At the PBE level, CrFeInO4 (space group R3m) shows a net magnetic moment of 1.07 μB/atom.
At the LAK level, IrCo3 (space group Pmm2) shows a net magnetic moment of 1.63 μB/atom.
According to HSE06, dwornikite (H2NiSO5) (ε_[001] = +2%, uniaxial) has a net magnetic moment of 0.22 μB/atom.
At the LAK level, NiTiLa2O6 (space group Fm-3m) shows a net magnetic moment of 0.20 μB/atom.
At the PBE+D3(BJ) level, Re2Se3Te (space group P3m1) shows a net magnetic moment of 0.07 μB/atom.
At the r²SCAN level, an atomically thin sheet of LuGdBr6 shows a net magnetic moment of 0.88 μB/atom.
At the PBE+U level, Sc2V3InO9 (space group P63cm) shows a net magnetic moment of 0.00 μB/atom.
According to PBE, Pt9Fe2Mn (space group P4/mmm) has a net magnetic moment of 1.08 μB/atom.
At the PW91 level, CsTiBr3 (space group P63/mmc) (remark: doubtful: the k-mesh, or the interpolation on it, may be too coarse) shows a net magnetic moment of 0.28 μB/atom.
In the lab, unstrained Fe3C (cementite, Pnma) shows a saturation moment per atom of 1.2 μB (291 K, average per Fe atom at 18 C). At the PBE level, cementite (Fe3C) (space group Pnma) (+2% uniaxial strain along [001]) shows a net magnetic moment of 1.43 μB/atom.
According to vdW-DF-C09, SnMgTiTe4 (space group R3m) has a net magnetic moment of 0.04 μB/atom.
According to PBE, RuZrPb2O6 (space group P4mm) has a net magnetic moment of 0.19 μB/atom.
According to PBE+U, LiLaMnO4 (space group P4/nmm) has a net magnetic moment of 0.43 μB/atom.
At the WC level, Ni3Pt2Fe5 (space group P4/mmm) ((001) in-plane biaxial strain of +0.5%) shows a net magnetic moment of 1.61 μB/atom.
According to PBEsol, VHfS4 (space group P21/c) has a net magnetic moment of 0.17 μB/atom.
According to PW91, InCuO2 (space group P-6m2) (using the CuScO2 cell parameters) has a net magnetic moment of 0.01 μB/atom.
According to PBE, MnVP (space group P4/nmm) has a net magnetic moment of 0.35 μB/atom.
At the revTPSS level, PdFe3Li3O8 (space group R-3m) ((0001) in-plane biaxial strain of +0.8%) shows a net magnetic moment of 1.00 μB/atom.
According to PBE, FeScGe (space group P-62m) (FM state) has a net magnetic moment of 0.61 μB/atom.
According to PBE, FeBiI (space group Pmn21) (-2.25% uniaxial strain along [001]) has a net magnetic moment of 0.54 μB/atom.
According to PBEsol, TlCo3N (space group Pm-3m) has a net magnetic moment of 0.58 μB/atom.
According to WC, NiLa2O4 (space group Fmmm) has a net magnetic moment of 0.00 μB/atom.
At the r²SCAN level, K3FeNi2F9 (space group P63/mmc) shows a net magnetic moment of 0.00 μB/atom.
At the PBE level, ZnFeAsCl (space group Cm) ((001) in-plane biaxial strain of +2.4%) shows a net magnetic moment of 0.00 μB/atom.